{"compound": "trigonal Sr₉Bi₃N₂", "space_group": "P3̄m1", "method": "r2SCAN+rVV10", "bulk modulus [GPa]": 36}